compound & space group & system & theory & valence band maximum below the vacuum level [eV] & expt. \\
\hline
Sr-hardystonite (distrontium zinc disilicate) & - & (110) facet, terminated by Sr over 2 O, from the bulk band edges & DFT (r2SCAN) & 5.20 & - \\
lead(II) titanate & P2/c & (100) facet, terminated by half a layer of Pb over O, from the bulk band edges & DFT (r2SCAN) & 5.09 & PbTiO3 (P4mm): ionisation energy = 6.9 eV (valence band maximum relative to vacuum) \\
dinickel orthosilicate spinel & - & (111) facet, terminated by half a layer of Ni over 4 O, from the bulk band edges & r²SCAN+U & 4.62 & - \\
Cu$_2$InGaS$_4$ & I$\bar{4}$ & (101) facet, terminated by S over In, S and Ga, from the bulk band edges & hybrid DFT (HSE06) & 5.92 & - \\
Fe$_{10}$O$_{11}$ & P$\bar{1}$ & (001) facet, terminated by O over Fe, O and Fe, from the bulk band edges & r²SCAN+U & 4.44 & - \\
CrWF$_6$ & R$\bar{3}$ & (11$\bar{2}$0) facet, terminated by F over F and F, from the bulk band edges & hybrid DFT (HSE06) & 6.14 & - \\
Cu$_2$Al$_2$Te$_3$Se & C2 & (110) facet, terminated by Cu over Te and Cu, from the bulk band edges & r²SCAN+rVV10 & 4.95 & - \\
Bi$_6$WO$_{12}$ & R$\bar{3}$ & (11$\bar{2}$0) facet, terminated by Bi over O and BiO, from the bulk band edges & hybrid DFT (HSE06) & 5.20 & - \\
Ba$_4$Hf$_3$TiO$_{12}$ & Amm2 & (100) facet, terminated by TiO$_2$ over BaO, from the bulk band edges & hybrid DFT (HSE06) & 7.10 & - \\
Y$_2$Cu$_2$O$_5$ & Pna2$_1$ & (001) facet, terminated by half a layer of O over Cu, from the bulk band edges & DFT (r2SCAN) & 5.65 & - \\
In$_3$GaSb$_4$ & P$\bar{4}$3m & (110) facet, terminated by Sb over 2 In, from the bulk band edges & hybrid DFT (HSE06) & 4.78 & - \\
Rb2Co3S4 & Ibam & (112) surface, ending in half a plane of Co over RbS, from the bulk band edges & hybrid DFT (HSE06) & 4.96 & - \\
orthorhombic lanthanum indium oxide & - & (100) facet, terminated by 2 O over LaO, from the bulk band edges & hybrid DFT (HSE06) & 6.68 & - \\
AgCd2InS4 & Cm & (001) surface, ending in Ag over S, from the bulk band edges & r²SCAN+rVV10 & 4.38 & - \\
La2CuO4 & Cmce & (110) surface, ending in Cu over La, from the bulk band edges & DFT (r2SCAN) & 3.82 & - \\
RuSbS & P2$_1$/c & (010) facet, terminated by SbS over Ru, from the bulk band edges & DFT (r2SCAN) & 5.24 & - \\